Simulation summary

compound	space group	case	functional	remark	result
Sr4MnPdO6	C2/m	-	DFT-r2SCAN	-	density 5.658 g/cm³; mean distance to the nearest neighbour 2.149 Å; lattice constant a 5.291 Å; lattice constant b 12.82 Å; lattice constant c 5.292 Å; β of the conventional cell 96.47 °
rhombohedral Si5CGe4	R3m	-2% uniaxial strain along [0001]	DFT-HSE06	-	density of states within about 0.2 eV of the Fermi level 0.034 states/eV per atom; energy relative to the unstrained cell 5.109 meV/atom; uniaxial stress, positive in tension -4.295 GPa
tetragonal Sr2Ca2Bi2S	I4/mmm	-4.5% uniaxial strain along [001]	DFT-PBEsol	-	energy relative to the unstrained cell 19.52 meV/atom; uniaxial stress, positive in tension -4.453 GPa
tetragonal Ta3Pd2Zn	P4mm	-	DFT-r2SCAN	-	density of states within about 0.2 eV of the Fermi level 0.689 states/eV per atom; Drude plasma energy (mean over directions) 4.403 eV; Drude plasma energy (in the basal plane) 5.044 eV; Drude plasma energy (along c) 2.697 eV; resistivity times mean free path, ρλ (mean over directions) 11.47 10⁻¹⁶ Ω m²; resistivity times mean free path, ρλ (in the basal plane) 8.702 10⁻¹⁶ Ω m²
SrAu6F8	R-3	-	DFT-PBEsol	-	formation energy -1.03 eV/atom
YNaSSe	Cmm2	on the lattice of YAgSSe	DFT-r2SCAN	without LO-TO splitting	highest zone-center phonon frequency 405 cm-1
Ba2PtCuSb2	P-6m2	-	DFT-HSE06	-	density of states within about 0.2 eV of the Fermi level 0.263 states/eV per atom; shear modulus (Hill average) 28.12 GPa; Young's modulus (Hill average) 72.00 GPa; elastic constant C11 110.6 GPa; elastic constant C12 57.42 GPa; elastic constant C13 24.46 GPa
monoclinic CdHg3SSe3	Pm	-	r²SCAN-L	-	energy of mixing from Cd4SSe3 and Hg4SSe3 in the Pm structure 2.344 meV/atom
monoclinic Na4Cd2S2TeSe	Cm	-	DD-PBE0	-	computed band gap 2.32 eV
hexagonal SrCuGa	P63/mmc	-	DFT-r2SCAN	-	density 5.147 g/cm³; mean distance to the nearest neighbour 2.778 Å; lattice constant a 4.338 Å; lattice constant c 8.745 Å; mean distance from the Ga site to its 3 nearest neighbours 2.505 Å
W3Mo5	P-4m2	-	DFT-r2SCAN	-	phonon-limited resistivity at 300 K 6.8 μΩ cm
La4SnGe3	Cm	-	DFT-r2SCAN	-	density of states within about 0.4 eV of the Fermi level 0.730 states/eV per atom; highest zone-centre vibration of the computed cell 166.5 cm⁻¹; energy of mixing from LaSn and LaGe in the Cmcm structure 21.47 meV/atom
monoclinic LuO2	C2/m	-	optB86b-vdW	-	computed smallest direct gap 3.718 eV
GaAlN2	P3m1	-	DFT-r2SCAN	-	lowest optical phonon at the zone centre (negative if imaginary) 193.9 cm⁻¹; lattice thermal conductivity across the c axis at 300 K 217.2 W/(m K)
KNa3S4O10	Pm	-	MACE-MPA-0 (machine-learned potential)	doubtful: it relaxed to a cell whose proportions differ from the given one's by over 8%	highest zone-centre vibration of the computed cell 1118 cm⁻¹; energy of mixing from K2S2O5 and Na2S2O5 in the P21/m structure 16.08 meV/atom
monoclinic CuNiGe3O8	Cm	-	PET-OMat-S (machine-learned potential)	-	volume 10.7 Å³/atom
orthorhombic RhCuAl6	Cmmm	-	PET-OMAD-S (machine-learned potential)	-	volume 14.7 Å³/atom
SrHfIrAl	F-43m	-	PET-MAD-S 1.6 (machine-learned potential)	-	longitudinal speed of sound in a polycrystal 3.755 km/s; transverse speed of sound in a polycrystal 1.505 km/s; elastic Debye temperature 190.1 K
rhombohedral Mg2CdZnSe4	R3m	-	MACE-MPA-0 (machine-learned potential)	-	elastic constant C44 31.17 GPa; Poisson's ratio (Hill average) 0.291; longitudinal speed of sound in a polycrystal 4.415 km/s; transverse speed of sound in a polycrystal 2.396 km/s; elastic Debye temperature 287.7 K
monoclinic GaAl3N3As	Cm	-	SevenNet-0 (machine-learned potential)	-	volume 13.8 Å³/atom
GaAl2As3	I-4m2	+2.4% biaxial strain in the (110) plane	PET-OMAD-S (machine-learned potential)	-	mean lattice thermal conductivity at 300 K 30.41 W/(m K); lattice thermal conductivity across the c axis at 300 K 32.79 W/(m K); mean lattice thermal conductivity at 300 K with a single isotope of each element 30.70 W/(m K)
rhombohedral ordered CaS0.5Se0.5	R3m	-	DFT-PBEsol	-	computed band gap 2.00 eV
NaAuTe	F-43m	-	DFT-PBEsol	-	bulk modulus 46 GPa
cubic Ca3MgN	Pm-3m	-	PET-MAD-S 1.6 (machine-learned potential)	-	lowest optical phonon at the zone centre (negative if imaginary) 154.9 cm⁻¹